Calculated properties

TlGeTe3 (P-31m) by LDA (remark: doubtful: it includes the strain energy of another functional's geometry) → formation energy from the elements -0.01 eV/atom
Ca2PbCl6 (P-31m), +1.5% biaxial strain in the (0001) plane, other dimensions held by SOGGA11-X → calculated band gap 6.65 eV
NbMnNi2 (I4/mmm) by MACE-MPA-0 (machine-learned potential) → lowest Γ-point phonon frequency excluding acoustic modes (imaginary reported as negative) 157.7 1/cm
C6H4BBrO2 (C2/c, #15), (001) biaxial strain, ε = -1.5% by LDA → calculated smallest direct gap 3.738 eV
AuCuBi2O2Se2 (P-4m2) by HSE06 (remark: doubtful: it includes the strain energy of another functional's geometry) → formation energy from the elements -0.61 eV/atom
titanium monocarbide (P-6m2, #187) by r²SCAN (remark: doubtful: the cell is unstable against strain in DFT) → single-crystal elastic constant C11 382.0 GPa, single-crystal elastic constant C12 90.79 GPa, single-crystal elastic constant C13 161.7 GPa, single-crystal elastic constant C33 456.2 GPa, single-crystal elastic constant C44 -86.37 GPa
rubidium silver thallium fluoride (Rb2AgTlF6) (C2/m, #12), -2% uniaxial strain parallel to [100] by GGA-PBEsol → strain energy 0.743 meV atom⁻¹, σ (uniaxial, tension positive) -0.563 GPa
chromium cadmium carbide (Cr2CdC) (Cm, #8), magnetic configuration: parallel by LDA (remark: doubtful) → net magnetization 0.00 μB per atom
MgBeSnPbP4 (Ama2, #40) by HSE06 (remark: doubtful: it includes the strain energy of another functional's geometry) → total-energy difference E − E(ordered I-4) 35.82 meV atom⁻¹
cadmium scandium oxide (CdSc2O4) (Fd-3m, #227), at 4 GPa by HSE06 → unit-cell parameter a 8.945 Å, crystallographic density Dx 4.943 g/cm^3, mean nearest-neighbor separation 2.117 Å, ⟨d⟩ from the Sc site to its 6 NNs 2.108 Å
sodium barium niobium oxide (Na2BaNb2O7) (I4/mmm, #139) by TPSS → harmonic average of the effective mass of holes over crystal directions 1.876 m0
cobalt gallium germanide (CoGaGe) (Pnma, #62), (001) biaxial strain, ε = -0.75% by vdW-DF-cx → density of states within about 0.4 eV of the Fermi energy 0.595 states/eV per atom